Neutral $\mathrm{v_{P}}$ (site 1 of 5) in Ga$_{4}$Al$_{2}$P$_{5}$As (space group Pmm2, no. 25) (48-site supercell, all Δμ = 0 relative to the elemental phases) was studied in MACE-MPA-0+D3(BJ) (machine-learned potential), where its formation energy equals 2.7 eV.

Neutral $\mathrm{H_{i}}$ in Si$_{2}$GeC (space group P$\bar{4}$m2, no. 115) (32-site supercell, all Δμ = 0 relative to the elemental phases) was studied in PET-OMat-S (machine-learned potential), where its formation energy equals 0.6 eV.

A neutral Si vacancy (site 5 of 9) in GeSi9 (space group Cm) (30-atom cell, Si-rich) was studied in LDA (remark: doubtful: it includes the strain energy of another functional's geometry), where its formation energy equals 3.7 eV.

Within PBE, a neutral Fe vacancy in FeCoNi (space group P3m1) (under +1.5% of biaxial strain in the (0001) plane, 27-atom cell, from the pure elements) is found to have a formation energy of 1.5 eV.